Computed values

Na6Ge2S7 (space group C2/c, No. 15), negative charge carriers (e⁻) by HSE06 with spin–orbit coupling -> S at carrier concentration 1e+21 cm⁻³ and T = 900 K -18 μV K⁻¹
AgZnVO4 (space group I-4, No. 82), Si_{V}, chemical potentials set by the host's decomposition products by r2SCAN with HSE06 band edges (remark: further charges may be stable) -> ΔHf (EF = E_VBM + Eg/2) 0.77 eV
amorphous Si3N4, Ni on Si's site, mean over sites by HSE (remark: this method failed its lab check in oxides; a learned potential made the glass) -> (−/2−) CTL above the VBM 1.65 eV, (−/2−) CTL below the CBM 2.56 eV, (2−/3−) CTL above the VBM 3.78 eV, (2−/3−) CTL below the CBM 0.43 eV
rubidium (Rb) (space group Im-3m, No. 229) by r²SCAN -> C33 3.1 GPa, C44 1.8 GPa, C66 1.8 GPa [experimental value: C44 = 1.64 GPa (single crystal, 298 K)]
glassy As14Te27Se59 by r2SCAN+rVV10 -> ΔEf 0.048 eV per atom
Li3CuO3 (space group P42/mnm, No. 136), free holes by HSE06 with spin–orbit coupling (remark: The holes are so heavy that they may hop rather than move in bands, which the calculation assumes) -> S at carrier concentration 1e+18 cm⁻³ and T = 300 K 799 μV K⁻¹, S at carrier concentration 1e+19 cm⁻³ and T = 300 K 600 μV K⁻¹, S at carrier concentration 1e+20 cm⁻³ and T = 300 K 402 μV K⁻¹, S at carrier concentration 1e+21 cm⁻³ and T = 300 K 207 μV K⁻¹
La4IrS3 (space group I4/mmm), 193Ir Mössbauer spectrum by r2SCAN+rVV10 -> Mössbauer quadrupole splitting of iridium 7.06 mm/s, electric field gradient Vzz at Ir 45.8 ×10²¹ V/m², asymmetry parameter of the electric field gradient at Ir 0.00
NbV2Ir (space group P42/mmc, No. 131) by r²SCAN -> electric field gradient Vzz at Ir -3.04 ×10²¹ V/m², asymmetry parameter of the electric field gradient at Ir 0.14, magnitude of the Ir quadrupole coupling constant 59.9 MHz, highest Ir NQR frequency 30.1 MHz
KPdH2Cl8 (space group P-1) by r2SCAN+rVV10 shifted to the HSE06 gap -> α_direct at λ = 589 nm 9.2 per μm
Al5P3S3 (space group Pmm2, No. 25) by r²SCAN -> refractive index for light polarized along the a axis 2.430, n (E ∥ b) 2.381, n (E ∥ c) 2.409
Ba7Ru4O15Cl2 (space group R-3m, No. 166) by r²SCAN -> Curie-Weiss temperature θCW 68 K
Ba2TiS4 (space group Pnma), interstitial S, in the growth that favours it most by r2SCAN+rVV10 with HSE06 band edges -> defect formation energy of the -2 charge state for EF at the valence band edge 4.80 eV